Within r2SCAN meta-GGA, PdTl₂BrCl₅ [#107] (remark: doubtful: the cell and its end members may not have kept one structure) is found to have a mixing enthalpy with respect to Fm3̄m PdTl₂Cl₆ and Fm3̄m PdTl₂Br₆ of 1.863 meV per atom.